Calculated properties

| Compound | Symmetry | System | Theory | Remark | Result |
|---|---|---|---|---|---|
| CoRuB | No. 69 | - | PBE | - | density 9.350 g/cm³; mean distance to the nearest neighbour 2.229 Å; lattice constant a 4.537 Å; lattice constant b 7.266 Å; lattice constant c 7.361 Å; mean distance from the Ru site to its 15 nearest neighbours 2.590 Å |
| MnS2 (manganese disulphide) | No. 205 | - | MACE-MPA-0 (machine-learned potential) | - | energy relative to the Pnnm structure 35.69 meV/atom |
| VSiCSn | Pmm2 | - | LDA | not the ground state | spin polarisation near the Fermi level -9.46 %; largest spin moment on one atom 0.631 μB |
| Mn2YDyO6 | No. 143 | - | PBE+U | - | lattice constant a 6.218 Å; lattice constant c 11.54 Å |
| MgMn3O7 | R-3 | - | r²SCAN | - | largest spin moment on one atom 2.930 μB |
| Hf2SrBaO6 | No. 123 | uniaxial strain ∥ [001]: +1% | SCAN | - | volume 14.1 Å³ per atom |
| NbTaNa2O6 | No. 6 | - | HSE06@PBE | - | calculated smallest direct gap 4.261 eV |
| Lu2YScO6 | No. 155 | under an applied pressure of 12 GPa | PBEsol | doubtful | volume 12.3 Å³ per atom |
| RhSnSrO4 | No. 107 | - | PBEsol | doubtful | density of states within about 0.2 eV of the Fermi level 0.363 states/eV per atom |
| WSTe | P-6m2 | - | PBE+D3(BJ) | - | volume 20.5 Å³ per atom |
| CdK2F2Cl2 | No. 123 | - | SevenNet-l3i5+D3(BJ) (machine-learned potential) | - | elastic constant C11 58.68 GPa; elastic constant C12 14.07 GPa; elastic constant C13 5.30 GPa; elastic constant C33 22.87 GPa; elastic constant C44 -1.57 GPa |
| PdBi | No. 194 | - | r²SCAN | - | density of states within about 0.2 eV of the Fermi level 0.435 states/eV per atom; mean Fermi velocity 8.956 10⁵ m/s |
| MnFe2Pt3Ni6 | Pmm2 | +2.4% biaxial strain in the (100) plane | PBEsol | - | calculated band gap 0.00 eV |
| ZrHf2S3Se3 | - | freestanding sheet, +2% uniaxial strain along the shortest lattice vector, other dimensions fixed | PBEsol | - | calculated band gap 0.77 eV |
| half-Heusler ZrCoSb | F-43m | - | PET-OMat-S (machine-learned potential) | without LO-TO splitting | highest zone-center phonon frequency 228 cm⁻¹ |
| C14 Ru2Sc | - | - | AM05 | - | volume 15.9 Å³ per atom |